We ran r2SCAN on interphase-boundary diffusion of W along coincidence-matched Mo(110)/Ta-terminated WC-prototype TaN(0001) (coincidence-site match of 15:14 surface cells, θ = 0.4°, TaN strain 1.4%, -0.7%) (remark: this method missed its lab check; an idealized interface) and found that its relative energy of substitutional W, referenced to the most stable W state there is 0.00 eV and its excess energy of the W_Mo–V_Mo defect complex over the most favorable W state there is 2.89 eV.
We ran r2SCAN on an O atom (bonded to 3 Ga; 3.88 Å from the defect) at an O vacancy holding two H (charge 0; as two H on metals; the missing O was bonded to 1 In, 1 Ga and 1 Zn; nearest metals Ga at 1.7 Å, Zn at 2.1 Å, In at 2.3 Å, Ga at 3.3 Å and Ga at 3.7 Å) in amorphous In-Ga-Zn oxide (In:Ga:Zn = 1:4:1) (remark: such values missed their lab check; a learned potential made the glass) and found that its ¹⁷O NMR quadrupolar coupling parameter C_Q is 4.82 MHz and its electric-field-gradient (EFG) asymmetry η is 0.82.